Simulation summary

DFT-PBE predicts that the point defect $\mathrm{Bi_{Sn}}$ in Au$_{2}$In$_{3}$Sn (space group #160) (1 out of 4) has a D(E) averaged from about 0.4 eV below to about 0.4 eV above E$_{F}$ of 0.358 states/eV per atom.
DFT-PBE predicts that the point defect $\mathrm{Ga_{Si}}$ in dizirconium silicide (Zr$_{2}$Si) (space group #140) (1 out of 8) has a D(E) averaged from about 0.4 eV below to about 0.4 eV above E$_{F}$ of 0.613 states/eV per atom.
DFT-PBE gives the (11-20) surface of SrPtAs (space group P63/mmc) (8.6 Å film) a D(E) averaged from about 0.4 eV below to about 0.4 eV above E$_{F}$ of 0.693 states/eV per atom.
DFT-r2SCAN predicts that Si substituting for Ga in YTi2Ga4 (space group I4/mmm) (1 in 16) has a D(E) averaged from about 0.4 eV below to about 0.4 eV above E$_{F}$ of 0.705 states/eV per atom.
DFT-PBEsol predicts that Si substituting for P (next to 6 Nb) in Ta2Nb2AsP3 (space group Pmm2) (8.33% Si) has a D(E) averaged from about 0.4 eV below to about 0.4 eV above E$_{F}$ of 0.257 states/eV per atom.
DFT-PBE predicts that PdPtCd$_{4}$Mg$_{2}$ (space group #25) has a D(E) averaged from about 0.4 eV below to about 0.4 eV above E$_{F}$ of 0.376 states/eV per atom.
DFT-PBEsol gives a neutral Al vacancy in TiCo4Al (space group F-43m) (24-atom cell) a D(E) averaged from about 0.4 eV below to about 0.4 eV above E$_{F}$ of 1.272 states/eV per atom, a spin polarization near the Fermi level of -33.62 %, a total magnetic moment per cell of 9.194 μ_B and a maximum spin magnetic moment on a single atom of 0.717 μ_B.
DFT-PBEsol gives the point defect $\mathrm{Zn_{Fe}}$ (next to 8 Fe) in Fe$_{9}$Co$_{7}$ (space group #221) (1 out of 18) a D(E) averaged from about 0.4 eV below to about 0.4 eV above E$_{F}$ of 0.726 states/eV per atom, a spin polarization near the Fermi level of -52.53 %, a total magnetic moment per cell of 69.41 μ_B and a maximum spin magnetic moment on a single atom of 2.663 μ_B.
DFT-PBEsol predicts that Ba2SiGe3 (space group Imm2) has a D(E) averaged from about 0.4 eV below to about 0.4 eV above E$_{F}$ of 0.358 states/eV per atom and a formation energy referenced to the I41/amd phases of BaGe$_{2}$ and BaSi$_{2}$ of 5.635 meV per atom.
DFT-PBEsol predicts that the neutral point defect $\mathrm{Li_{i}}$ in Si$_{2}$CGe (space group #115) (periodic cell with 32 atoms) has a D(E) averaged from about 0.4 eV below to about 0.4 eV above E$_{F}$ of 0.185 states/eV per atom.
TPSS gives the point defect $\mathrm{Ag_{Mg}}$ (next to 10 Mg and 2 Sn) in Mg$_{6}$SnAs (space group #38) (with 4.17% silver) a D(E) averaged from about 0.4 eV below to about 0.4 eV above E$_{F}$ of 0.348 states/eV per atom.
DFT (LDA) predicts that MoHfSe4 (space group P-3m1, trigonal) has a D(E) averaged from about 0.4 eV below to about 0.4 eV above E$_{F}$ of 0.203 states/eV per atom.